First-principles data

Calculations on Cs2SrF4 in Cmcm with GGA-PBEsol yield a computed bandgap of 5.7 eV. With r²SCAN, we obtain for orthorhombic BaGdCuTe₂Se in Cmcm, orthorhombic a largest site-resolved magnetic moment of 6.99 μ_B, a magnetic polarization J of 0.00 T and an energy gain of the FM state over the most stable alternative spin configuration of -1 meV per magnetic atom. With r²SCAN, we obtain for hexagonal CePt₄Al₄ in P6₃/mmc, hexagonal a density of 10.72 g/cm^3, an E_hull (compound itself excluded from the hull) of 54 meV per atom, a cohesive energy (E_coh) of 5.64 eV atom⁻¹ and an electronic DOS g(E_F) of 0.70 per eV per atom. Calculations on Ru2ZrAl in Fm-3m with r²SCAN yield a density of 8.69 g/cm^3, an E_hull (compound itself excluded from the hull) of 3 meV per atom, a cohesive energy (E_coh) of 6.21 eV atom⁻¹ and an electronic DOS g(E_F) of 0.82 per eV per atom. Calculations on hexagonal TiVB₄ in P6/mmm, hexagonal with r²SCAN yield a density of 4.84 g/cm^3, an E_hull (compound itself excluded from the hull) of 4 meV per atom, a cohesive energy (E_coh) of 6.63 eV atom⁻¹ and an electronic DOS g(E_F) of 0.31 per eV per atom. With r²SCAN+D4, we obtain for claudetite (As2O3) in P21/c a heat of formation of -1.2 eV atom⁻¹. Measurements on As2O3 (P21/c) find a formation enthalpy of -653 kJ/mol, or -1.354 eV/atom (monoclinic, 298 K). With r²SCAN, we obtain for trigonal Cs₂MgSn in P3₁21, trigonal a magnetization M of 0.0 μB per atom. With r²SCAN, we obtain for cubic Ba₃In₃Ge₂₀ in Pm3̄n, cubic a density of 5.59 g/cm^3, an E_hull (compound itself excluded from the hull) of 47 meV per atom, a cohesive energy (E_coh) of 3.68 eV atom⁻¹ and an electronic DOS g(E_F) of 0.41 per eV per atom.